r2SCAN meta-GGA gives an Al_Fe center (next to 8 Fe) in intermetallic Fe3Ir (Fm-3m, #225) (1 of 24 replaced) a density of electronic states g(E) within roughly 0.4 eV on either side of the Fermi level of 0.423 states/eV per atom, a spin polarization near EF of -30.15 %, a total magnetic moment per cell of 73.69 Bohr magnetons and a max. atomic spin moment ms of 3.112 Bohr magnetons. DFT (PBEsol) predicts that S substituting for P in La6AsP2Te3 (P-1) (1 in 8) has a density of electronic states g(E) within roughly 0.4 eV on either side of the Fermi level of 0.428 states/eV per atom. r2SCAN meta-GGA predicts that a Zn_Ga center in intermetallic FePt9Ga2 (P4/mmm, #123) (1 of 8 replaced) (remark: not the ground state) has a density of electronic states g(E) within roughly 0.4 eV on either side of the Fermi level of 0.608 states/eV per atom, a spin polarization near EF of 5.94 %, a total magnetic moment per cell of 20.2 Bohr magnetons and a max. atomic spin moment ms of 3.642 Bohr magnetons. DFT (PBEsol) predicts that a neutral V_Y center in intermetallic Ca2Y2Au3 (R-3m, #166) (calculated in a cell of 28 atoms) has a density of electronic states g(E) within roughly 0.4 eV on either side of the Fermi level of 0.738 states/eV per atom. DFT (PBEsol) predicts that a Mn_Pt center (site 1 of 2) in intermetallic Ba6Pt2PdAu (R3, #146) (1 of 6 replaced) has a density of electronic states g(E) within roughly 0.4 eV on either side of the Fermi level of 0.702 states/eV per atom, a spin polarization near EF of -12.13 %, a total magnetic moment per cell of 3.818 Bohr magnetons and a max. atomic spin moment ms of 3.974 Bohr magnetons. HSE06 hybrid DFT gives the magnesium zinc scandium arsenide MgZn5Sc3As6 (R3, #146) a density of electronic states g(E) within roughly 0.4 eV on either side of the Fermi level of 0.358 states/eV per atom. HSE06 hybrid DFT predicts that intermetallic BaPtSn3 (I4mm, #107) has a density of electronic states g(E) within roughly 0.4 eV on either side of the Fermi level of 0.296 states/eV per atom. DFT (PBEsol) predicts that a N_B center in magnesium titanium iridium boride Mg2TiIr5B2 (P4/mbm, #127) (1 of 8 replaced) has a density of electronic states g(E) within roughly 0.4 eV on either side of the Fermi level of 0.221 states/eV per atom. EV93 gives intermetallic Mg6CoSn2 (P-62m, #189) a density of electronic states g(E) within roughly 0.4 eV on either side of the Fermi level of 0.464 states/eV per atom. r²SCAN+rVV10 predicts that intermetallic CaY3Ag4 (P4/mmm, #123) has a density of electronic states g(E) within roughly 0.4 eV on either side of the Fermi level of 0.667 states/eV per atom. HSE12s gives a S_P center (site 2 of 2) in ordered TaAs0.4P0.6 (P-6m2, #187) (1 of 9 replaced) a density of electronic states g(E) within roughly 0.4 eV on either side of the Fermi level of 0.147 states/eV per atom. rVV10 predicts that Hf2TiTaS2Te5Se (Pm) has a density of electronic states g(E) within roughly 0.4 eV on either side of the Fermi level of 0.469 states/eV per atom and a mixing energy relative to Hf3TaS2Te5Se and Ti3TaS2Te5Se in the Pm structure of -4.152 meV per atom.